DFT results

Q: What does r2SCAN+SOC give for rhombohedral Au2In2SnSb (R3m) (remark: doubtful: it includes the strain energy of another functional's geometry)?
A: The formation energy is -0.15 eV per atom.

Task: estimate the r2SCAN+D3(BJ) result for orthorhombic PtF2Br2 (Cmmm) (remark: without LO-TO splitting).
Answer: highest zone-center phonon frequency 559 cm⁻¹

Q: What does SevenNet-l3i5+D3(BJ) (machine-learned potential) give for trigonal InSiS3 (P-31m)?
A: The bulk modulus is 35 GPa.

Q: What does HSE06+D3(BJ) give for trigonal PtZr2S3Se3 (P3m1)?
A: The calculated smallest direct gap is 1.373 eV, the hole mass (harmonic mean over directions) is 0.518 m_e, the shear modulus (Hill average) is 36.40 GPa, the Young's modulus (Hill average) is 88.08 GPa, the elastic constant C11 is 159.5 GPa and the elastic constant C12 is 36.11 GPa.